Within r2SCAN ΔSCF, an In atom (with a share of the trapped electrons; neighbours O at 2.13, 2.15, 2.34 and 2.54 Å; nearest metal In at 2.93 Å; 1.7 Å from the defect) at an O vacancy holding one H (charge -1; as H on metal; the missing O was bonded to 3 In; nearest metals In at 1.7 Å, In at 1.9 Å, In at 2.3 Å, Zn at 3.0 Å and In at 3.8 Å) in amorphous In-Zn oxide (In:Zn = 5:1) (remark: not checked against measurements; a learned potential made the glass; it may ionize in a larger cell; metals trap two of the electrons, and in HSE06 such forms are almost never as stable as charge +1; without the cell's charged background, about 0.2 eV higher per unit of positive charge) is found to have an In 3d BE shift vs. mean In BE of the defect-free film of -0.50 eV.
The H-O pair (interstitial H and O off-centre on a vacant Ni site) in NiSi in Pnma (MnP type structure, 96-site supercell, 2.53 Å apart, sharing no host neighbours, H beside 1 Si and 2 Ni, O beside 3 Si) was studied in r2SCAN, where its change in total relaxation volume on association of the two defects equals -1.0 Å^3, its maximum displacement d_max of the host atoms equals 0.29 Å, its partial charge on hydrogen from Bader analysis equals -0.42 e, its shortest hydrogen-silicon distance equals 1.70 Å, its partial charge on oxygen from Bader analysis equals -1.73 e and its shortest oxygen-silicon distance equals 1.74 Å.
Within HSE06, a defect pair of an As-site vacancy and Be incorporated on the Ga sublattice in cubic GaAs (magnetic moment 1 μB in charge state +1 and 0 μB in charge state 0, metastable configuration in charge states +1 and 0) (remark: one charge is never the lowest (negative U)) is found to have a charge-state transition level (0/+1) referenced to the VBM of 0.08 eV and a donor ionization energy (0/+1) of 1.27 eV.
The reaction Al(CH3COO)2* + F* → Al vacancy + AlF(CH3COO)2(g) at a top Al atom (originally bonded to 6 F) on (01-12) surface of α-AlF3 at its hexacoordinate site (A = 1.92 nm² per surface cell) was studied in HSE06-D3(BJ)//r2SCAN+rVV10 (remark: not checked against measurements; a state may be metastable), where its energy to desorb the etch product equals 6.41 eV.